Calculated properties

When Hf3TiN4 [Pm-3m] is calculated with SevenNet-l3i5 (machine-learned potential), the Hill-averaged shear modulus G_H is 125.0 GPa, the aggregate Young's modulus Y (VRH) is 325.2 GPa, the c11 is 508.1 GPa, the c12 is 154.2 GPa, the c44 is 98.77 GPa and the ν (Hill average) is 0.301.
When Tl8SeS4Te3 [Cmm2] is calculated with DFT-PBEsol, the volumetric mass density is 8.226 g cm⁻³, the mean nearest-neighbour (NN) spacing is 2.823 Å, the lattice parameter a is 6.970 Å, the b is 11.45 Å, the unit-cell parameter c is 11.26 Å and the average first-shell bond length around the Tl site is 3.403 Å.
When HfSn3O8 [Cmmm] (at 1.5 GPa) is calculated with SCAN, the directionally averaged hole effective mass (harmonic mean) is 0.983 m_e.
When Sc5InN6 [C2/m] is calculated with DFT-r2SCAN, the volume is 11.6 Å³/atom.
When KLiPdBr4 [Pmmm] is calculated with PET-MAD-S 1.6 (machine-learned potential), the wavenumber of the lowest-lying optical phonon at the Brillouin zone centre (negative if imaginary) is -154.3 cm⁻¹.
When Sc3AlN4 [Pm] is calculated with DFT-PBEsol, the polycrystalline shear wave velocity is 4.297 km/s and the elastic-constant Debye temperature T_D is 619.6 K.
We ran MACE-MPA-0 (machine-learned potential) on GeSi4C4Sn [P3m1] (remark: doubtful: it relaxed to a cell whose proportions differ from the given one's by over 8%) and found that its formation energy is 0.16 eV per atom.
We ran DFT-PBEsol on GaAlNAs [Pmm2] (in the unit cell of GaAlNP) and found that its mean nearest-neighbour (NN) spacing is 2.052 Å and its ⟨d_NN⟩ (As site, 4-fold coordination) is 2.331 Å.
We ran PBE0@PBE on Ba3Sn2 [P43212] (+1% uniaxial strain along [001]) and found that its calculated minimum direct band gap is 1.620 eV.
When a 2D slab of LaI2 (ε_biax = +0.8% in plane) is calculated with DFT-r2SCAN, the DOS near E_F (about ±0.2 eV) is 0.390 states/eV per atom, the energy relative to the unstrained structure is 1.550 meV/atom and the average in-plane stress σ_2D (+ tensile, − compressive) is 0.522 N/m.
We ran DFT-PBEsol on Al2AsSb [Pmn2_1] (uniaxially strained by -4.5% along [010]) and found that its average electron effective mass is 0.32 m_e.
We ran DFT-PBE on Sr2RuNbO6 [P4/mmm] (under uniaxial strain of +2% in the [110] direction, other dimensions fixed) and found that its net magnetization is 0.12 Bohr magnetons per atom.
When NiPS3 [C2/m] (ε_biax = +3% in the (001) plane) is calculated with PBE+D3(BJ), the volume is 18.5 Å³/atom.
When Ni4SiGe3 [R3] is calculated with DFT-PBE, the lattice parameter a is 6.667 Å, the unit-cell parameter c is 8.007 Å, the volumetric mass density is 7.770 g cm⁻³ and the mean nearest-neighbour (NN) spacing is 2.410 Å.
When LaPb2NbO6 [Pmm2] is calculated with DFT-PBE, the volume is 18.3 Å³/atom.
When langasite-type Ba3Ga3Si2NbO14 (under +3.6% shear between [1-100] and [0001]) is calculated with DFT-PBEsol, the energy relative to the unstrained structure is 3.142 meV/atom and the shearing stress (τ) is 1.953 GPa.
When NbAg [P4/nmm] (ε_biax = -0.5% in the (001) plane) is calculated with MS2, the calculated VBM–CBM gap is 0.00 eV.
We ran HSE06@PBE on BaZnAsF [P4/nmm] (uniaxially strained by -2.4% along [100]) and found that its calculated VBM–CBM gap is 0.92 eV.
We ran PET-MAD-S 1.6 (machine-learned potential) on SnHgSeTe [Pmm2] and found that its volume is 29.9 Å³/atom.
When Ba4CrRe2O12 [R-3m] is calculated with PBE+U, the lattice parameter a is 5.728 Å and the unit-cell parameter c is 28.02 Å.
We ran RPBE on AuCrTe2 [P-3m1] (remark: not the ground state) and found that its net magnetization is 0.80 Bohr magnetons per atom.
When Ti2C [Fd-3m] (-3% biaxial strain in the (001) plane) is calculated with GFN1-xTB (tight binding), the volume is 12.3 Å³/atom.
We ran r2SCAN+rVV10 on W4Ag3 [Fmm2] and found that its DOS near E_F (about ±0.2 eV) is 0.568 states/eV per atom.
When a 2D slab of YCl3 (ε_biax = +1.5% in plane) is calculated with DFT-r2SCAN (remark: without LO-TO splitting), the top zone-centre optical mode is 305 cm⁻¹.